First-principles data

Within DFT-r2SCAN, the monoclinic Fe2Pt4Ni3 (110) surface in C2/m (10.2 Å thin film) is found to have a surface energy of 2.21 J/m2.

Within DFT-r2SCAN, the monoclinic Au8Zn2Sn (100) surface in C2/m (7.1 Å thin film) is found to have a surface energy of 0.91 J/m2.

Within SevenNet-l3i5 (machine-learned potential), the monoclinic Sc4FeBi (010) surface in C2/c (12.4 Å thin film) is found to have a surface energy of 0.50 J/m2.

the monoclinic Ti6C3O2 (110) surface in C2/m (4.3 Å thin film) was studied in DFT-r2SCAN, where its surface energy equals 2.80 J/m2.

Within DFT-PBEsol, the cubic TiVRuSn (110) surface in F-43m (8.9 Å thin film) is found to have a surface energy of 2.00 J/m2.

Within r2SCAN+SOC, the tetragonal CaPt2GeSi (100) surface in P4/nmm (10.6 Å thin film) is found to have a surface energy of 0.93 J/m2.

Within optB88-vdW, the (001) surface of PdPtAs4 in P21/c (6.0 Å film) (remark: doubtful: it includes the strain energy of another functional's geometry) is found to have a surface energy of 1.03 J/m2.

the cubic Co4AgSe8 (001) surface in F-43m (14.9 Å thin film) was studied in HSE12 (remark: doubtful: it includes the strain energy of another functional's geometry), where its surface energy equals 0.44 J/m2.

the orthorhombic ScNiP (100) surface in Pnma (6.3 Å thin film) was studied in DFT (LDA) (remark: doubtful: it includes the strain energy of another functional's geometry), where its surface energy equals 2.32 J/m2.

Within optPBE-vdW, the (110) surface of MnNi2Al3 in P4/mmm (4.0 Å film) (remark: doubtful: it includes the strain energy of another functional's geometry) is found to have a surface energy of 1.72 J/m2.

the orthorhombic Ba3Pd2Ga2 (100) surface in Immm (4.3 Å thin film) was studied in DFT-r2SCAN, where its surface energy equals 0.58 J/m2.

the rhombohedral La2CoRhO6 (11-20) surface in R-3 (8.4 Å thin film) was studied in DFT-HSE06 (remark: doubtful: it includes the strain energy of another functional's geometry), where its surface energy equals 0.89 J/m2.

Within PET-MAD-S 1.6 (machine-learned potential), the tetragonal FrCdP (101) surface in P4/nmm (8.0 Å thin film) is found to have a surface energy of 0.37 J/m2.

Within r2SCAN+SOC, the tetragonal MoRu2Si (110) surface in P4/mmm (6.0 Å thin film) is found to have a surface energy of 2.58 J/m2.

The (11-20) surface of RbCrSe2 in R-3m (7.6 Å film) was studied in DFT-PBEsol, where its surface energy equals 0.48 J/m2.

The (0001) surface of Co2Ni3Cu in P-3m1 (12.1 Å film) was studied in MACE-MPA-0 (machine-learned potential), where its surface energy equals 1.73 J/m2.